DFT results

* H_i at the a-SiO2/a-InGaZnO4 interface (model no. 2), depth of 0.4 Å in amorphous SiO2 from interface 2, 1 O neighbor(s) in charge state +1, 1 Zn neighbor(s) in charge state -1: HISS (remark: one site in one model; one charge is only metastable; the H stays a proton, with its electrons on the stack's own atoms; its depth differs with its charge; the same calculation in HSE06 missed its lab check) defect level (+1/0) above E_V of a-InGaZnO4 5.46 eV
* an O vacancy with added S near the interface of amorphous Al2O3 on amorphous InGaZnO4, 5.1 Å into the amorphous Al2O3 from interface 1: HSE06 (remark: one site in one model; one charge is only metastable; includes a wider rearrangement of the stack; this method missed its lab check) defect level (+4/+3) above E_V of a-InGaZnO4 2.75 eV